DFT results

r2SCAN ΔSCF on r2SCAN+rVV10 geometries run on β-Si3N4(0001) slab terminated by 6.0 NH2 and 6.0 NH per square nanometer of surface, surface N atom (bonded to 2 H, and to Mo of the adsorbate; donating 2 H bonds to N; 1.0 Å above the adsorbate-free surface's top heavy atom) beside reacted MoF6 (split into F5H2MoN (with NH2 from the slab, with no bond to the surface) and F (on Si)), coverage 0.67 per nm² (remark: its lab check passed, but had no case like this; other products may be lower) finished: N 1s initial-state shift vs. the substrate line = 1.83 eV
r2SCAN-D4/SMD//B3LYP-D4 run on the aqueous cleavage of the Ga-O bond of Ga(OH)2(H2O)-OGa(OH)2(H2O) (a cluster model of Ga2O3) by acid hydrolysis with H3O⁺, 3 further explicit waters, etchant at 1 mol/L, hydrolysis (remark: this method missed its lab check; the metal has fewer neighbors than in many solids, so may react far more easily than its film; the metal may hold too few waters; ωB97M-V's barriers on metals are below measured ones; forms with a further bridge, which can be much lower, were left out) finished: Gibbs free energy of activation ΔG‡ at 25 °C for the greatest climb from the reactants or any previously reached minimum = 35.1 kJ/mol, log10 of the per-bond transition state theory rate in s⁻¹ at 25 °C in 1 M etchant = 6.6
r2SCAN+rVV10 run on SiMe3(NMe2) adsorbed on α-quartz SiO2(0001) with 9.7 geminal silanols per nm², coverage 0.70 per nm², intact (remark: this method missed its lab check) finished: energy of adsorption, negative when adsorption is favorable = -0.81 eV
r²SCAN run on a-InGaZnO (In:Ga:Zn = 2:1:1), Zn atom (bonded to 4 O at 1.92 to 2.10 Å), defect-free, quenched sample 1 (remark: such values missed their lab check; a learned potential made the glass) finished: C_Q (e²qQ/h) of ⁶⁷Zn = -23.7 MHz, asymmetry parameter η of the electric field gradient tensor = 0.83
ωB97M-V//PBE0-D3(BJ) run on the gas-phase reaction MoOF2 → MoOF + F finished: ΔH_298K of reaction = 541.7 kJ/mol
scalar-relativistic CCSD(T) run on isolated neutral N–Si atom pair, lowest electronic state found, relative to the separate atoms (remark: not checked against measurements) finished: interaction energy ΔE_int at 0.1 Å = 7483.9 eV, interaction energy ΔE_int at 0.125 Å = 5257.4 eV, interaction energy ΔE_int at 0.2 Å = 2360.7 eV, interaction energy ΔE_int at 0.25 Å = 1542.3 eV, interaction energy ΔE_int at 0.3 Å = 1040.3 eV, interaction energy ΔE_int at 0.35 Å = 717.9 eV
rev-vdW-DF2 run on O substituting for one Mo atom at a depth of 3.1 Å in Si-terminated tetragonal MoSi2(112), O relaxes off the site (remark: this method missed its lab check on pure metals) finished: substitution energy of O for Mo (O referenced to gas-phase H2O minus H2, Mo to solid Mo) = 2.86 eV, segregation energy E_seg with respect to the same type of site at a depth of 5.0 Å (negative if this site is favoured) = -0.78 eV
PBE0-D3(BJ) run on gaseous [BaF2]2 finished: r_min(Ba–F), centre to ligand = 2.250 Å, longest barium-fluorine distance from centre to ligand = 2.609 Å, IAO atomic charge at the Ba centre = 1.91 e, q(Ba) of the central atom from Bader analysis = 1.71 e, through-space distance between the two central atoms = 3.537 Å
r2SCAN+rVV10//rev-vdW-DF2 run on surface reaction Al(CH3)2Cl* + TiBr4* ⟶ Al(CH3)2BrCl* + TiBr3* on the Al-terminated Al3Ti(110) slab (remark: the same calculation in rev-vdW-DF2 missed its lab check; an adsorbate has partly split; may include the slab's own magnetism; the program warned about an electronic state; only an estimate, as no saddle converged) finished: activation energy relative to the separately adsorbed reactants = 0.65 eV
RPBE on r2SCAN+rVV10 geometries run on P4mm KNbO3(001) slab between two NbO2-terminated SrNbO3(001) electrodes held at the same potential, 17 cation planes thick, ending in KO, cubic perovskite SrNbO3 strained to fit the film, abrupt single-domain model, polarity named as it started (remark: not checked against measurements; the film lost most of its polarization as it relaxed; sensitive to the k-mesh; carriers spilled into the film in r2SCAN+rVV10, so barriers and fields reflect a pinned band edge, not the interface; rough, as the potential in the film isn't linear) finished: electric field in the film perpendicular to the interfaces (positive in the polarisation direction) = 0.0 MV/cm
r2SCAN ΔSCF run on amorphous Al2O3 between TiN(001) electrodes with 5.2 more O per nm², Al atom (bonded to 1 H at 1.68 Å and 3 O at 1.74 to 1.80 Å; bonded to the added H; 2.8 Å into the amorphous Al2O3 from the electrode's outer plane) at H on O's site (1.8 Å into the amorphous Al2O3 from the electrode's outer plane) in a stack (remark: atoms' shifts narrowly missed their lab check; one small model of the interface; the stack has a lower, rebuilt form; the shift's zero is unsure by a few tenths of an eV; the frozen core made Al's shifts 12% off in test molecules) finished: shift in the aluminum 2p core-electron binding energy from its mean between 3 and 5.5 Å from the metal in defect-free amorphous Al2O3 = -0.10 eV
ωB97M-V//ωB97X-D3(BJ) run on gaseous BH(AsH3), name: (arsine)hydridoboron (remark: not checked against measurements; a ground state's spin is unsure; a species has a lower, rearranged form; the neutral has a lower form) finished: ionisation energy (vertical) = 6.96 eV, first adiabatic ionization energy (cation relaxes to a rearranged structure) = 6.08 eV, electron affinity at the fixed neutral geometry = 0.21 eV, AEA with rearrangement upon electron attachment = 3.87 eV